Simulation summary

formula  space group  case  theory  remark  surface energy [J/m2]  experiment
Si₃C₂Ge (100)  I4̄m2, no. 119  8.2 Å thick film  MACE-MPA-0 (machine-learned potential)  -  1.50  -
ScGaN₂ (101̄0)  R3̄m, no. 166  3.6 Å thick film  DFT (PBE)  -  1.54  -
nickel monoaluminide (001)  P2₁3, no. 198  4.6 Å thick film  MACE-MPA-0 (machine-learned potential)  -  1.77  -
GaAlNAs (112̄0)  P3m1, no. 156  7.1 Å thick film  PET-OMat-S (machine-learned potential)  -  -0.03  -
Au₅CuSn₆ (100)  C2/m, no. 12  6.6 Å thick film  MACE-MPA-0 (machine-learned potential)  -  0.54  -
cobalt monoaluminide (112̄0)  R3̄m, no. 166  5.4 Å thick film  MACE-MPA-0 (machine-learned potential)  -  1.78  -
Ba₂SnPbO₆ (100)  I4/m, no. 87  5.9 Å thick film  r2SCAN meta-GGA  -  0.92  -
CsCl-type TiZn (110)  -  4.4 Å thick film  WC  doubtful: it includes the strain energy of another functional's geometry  1.94  -
bcc columbium (110)  -  14.0 Å thick film  WC  doubtful: it includes the strain energy of another functional's geometry  2.36  Nb (Im-3m): mean surface energy = 2.1 J/m² (high temperature, printed temperature unit doubtful)
elemental iron (001)  Fm3̄m, no. 225  13.6 Å thick film  PET-MAD-S 1.6 (machine-learned potential)  -  3.62  Fe (phase not stated): mean surface energy = 1.915 J/m² (at high temperature, in vacuum or inert gas, zero creep)
Si₂CN₄ (100)  Aea2, no. 41  8.3 Å thick film  DFT-LDA  doubtful: it includes the strain energy of another functional's geometry  1.50  -
K₄SeTe (112̄0)  R3̄m, no. 166  5.6 Å thick film  MACE-MPA-0 (machine-learned potential)  -  0.21  -
PtCuAl₄ (101)  P4/mmm, no. 123  13.4 Å thick film  r2SCAN meta-GGA  doubtful: it includes the strain energy of another functional's geometry  1.34  -
α-quartz SiO2  P3221  (0001) surface, 16.4 Å film  rigid-ion Morse (force field)  -  2.59  SiO2 (quartz, P3121): mean surface energy = 0.78 J/m² (powder)
Hg₂AsI (112̄0)  R3m, no. 160  4.5 Å thick film  PET-OMat-S (machine-learned potential)  -  0.01  -
YScInN₃ (110)  I4mm, no. 107  4.7 Å thick film  PET-OMAD-S (machine-learned potential)  -  0.94  -
RePtS₂Te₂ (110)  Imm2, no. 44  15.3 Å thick film  PET-MAD-S 1.6 (machine-learned potential)  -  0.46  -
dicadmium stannate (010)  Pbam, no. 55  5.0 Å thick film  DFT (PBEsol)  -  0.94  -
beta-molybdenum diboride (112̄0)  R3̄m, no. 166  4.5 Å thick film  DFT (PBEsol)  doubtful: it includes the strain energy of another functional's geometry  3.46  -
theta-aluminum(III) oxide (100)  -  17.4 Å thick film  DFT (PBEsol)  doubtful: it includes the strain energy of another functional's geometry  0.79  Al2O3 (phase not stated): mean surface energy = 0.905 J/m² (face)
beta-Ga2O3  C2/m  (100) surface, 6.0 Å film  DFT (PBE)  doubtful: it includes the strain energy of another functional's geometry  0.51  -
W2AlN  P63/mmc  (10-10) surface, 4.9 Å film  PET-MAD-S 1.6 (machine-learned potential)  -  2.20  -
fcc copper (111)  -  10.3 Å thick film  DFT (PBE)  doubtful: it includes the strain energy of another functional's geometry  1.28  Cu (Fm-3m): mean surface energy = 1.6 J/m² (solid just below melting point, approximate)
YAl₂N₃ (101̄0)  P3̄m1, no. 164  13.4 Å thick film  r2SCAN meta-GGA  doubtful: it includes the strain energy of another functional's geometry  2.05  -
Cd₃HgTe₄ (010)  Cm, no. 8  6.9 Å thick film  DFT (PBEsol)  -  0.22  -
PtSeTe  P3m1  (11-20) surface, 3.9 Å film  DFT (PBEsol)  -  0.73  -
GeSiN₂O (010)  Cm, no. 8  6.0 Å thick film  RPBE  doubtful: it includes the strain energy of another functional's geometry  1.66  -
potassium metaantimonate (101̄1)  R3̄, no. 148  4.5 Å thick film  PBEsol+D3  doubtful: it includes the strain energy of another functional's geometry  0.81  -
ScCu3In2O6  C2/m  (010) surface, 14.8 Å film  PBE+U  doubtful: it includes the strain energy of another functional's geometry  0.95  -
MgZnO₂ (110)  P4/mmm, no. 123  8.5 Å thick film  rigid-ion Morse (force field)  -  1.05  -
SnSiO4  Pmn21  (100) surface, 9.0 Å film  rev-vdW-DF2  doubtful: it includes the strain energy of another functional's geometry  1.49  -
KO₄Cl (001)  Pnma, no. 62  7.3 Å thick film  PET-MAD-S 1.6+D3(BJ) (machine-learned potential)  -  0.24  -